Computed values

| compound | space group | case | theory | remark | result |
|---|---|---|---|---|---|
| sodium ad-atom on a single freestanding sheet of 2H-phase MoS2 | - | - | r2SCAN+rVV10 | a shallow level, mostly set by the cell's size; depends on the cell's size; such values missed their lab check | (1+/0) defect level above the top of the valence band 1.39 eV; (1+/0) defect level below the bottom of the conduction band 0.38 eV; (+1/0) charge transition level relative to the vacuum level -4.77 eV |
| 2H-MoSe2 | P63/mmc | interstitial Si | HSE | a lower state may be missing; a charge may not be stable; this method missed its lab check | (0/2-) defect level above the top of the valence band 1.25 eV; (0/2-) defect level below the bottom of the conduction band 0.17 eV |
| N-site S substitutional in a freestanding hexagonal BN sheet | - | - | HSE | such values missed their lab check | (1+/0) defect level above the top of the valence band 3.27 eV; (+1/0) charge transition level relative to the vacuum level -3.29 eV; (0/1-) defect level above the top of the valence band 4.79 eV; (0/-1) charge transition level relative to the vacuum level -1.78 eV |
| MgO | Fm-3m | H interstitial, global-minimum configuration found for each charge state | HSE | not checked against measurements | (1+/1-) defect level above the top of the valence band 4.84 eV; linear pressure coefficient of ε(+1/-1) − E_VBM 20 meV/GPa; pressure derivative of the (+1/-1) level depth below the conduction-band minimum 44 meV/GPa |
| an adatom of H on free-standing monolayer WS2 (2H) under 2% biaxial compression | - | - | r2SCAN+rVV10 + spin-orbit coupling | the same atoms are lower as another defect; such values missed their lab check | (1+/0) defect level above the top of the valence band 0.71 eV; (1+/0) defect level below the bottom of the conduction band 1.05 eV; (+1/0) charge transition level relative to the vacuum level -4.94 eV |
| substitutional Fe on the W site next to Se vacancy in freestanding 2H-WSe2 monolayer | - | - | dielectric-dependent range-separated hybrid r2SCAN | such values missed their lab check | (1+/0) defect level above the top of the valence band 0.54 eV; (1+/0) defect level below the bottom of the conduction band 2.03 eV; (+1/0) charge transition level relative to the vacuum level -5.22 eV; (0/1-) defect level above the top of the valence band 1.45 eV; (0/1-) defect level below the bottom of the conduction band 1.12 eV; (0/-1) charge transition level relative to the vacuum level -4.31 eV |
| sinoite (Si2ON2) | - | Sc at the Si position | r2SCAN with HSE06 band edges + a polaron self-interaction correction | less sure for a partly filled d or f shell; the host's gap may be too narrow; this method missed its lab check | (0/1-) defect level above the top of the valence band 1.39 eV; (0/1-) defect level below the bottom of the conduction band 5.23 eV |
| ZnInGaO4 | R3m | Na interstitial | HSE06 + a hydrogenic model with r2SCAN's band mass | a lower state may be missing; the host's gap may be too narrow; this method missed its lab check | (1+/0) defect level above the top of the valence band 3.03 eV; (1+/0) defect level below the bottom of the conduction band 0.03 eV |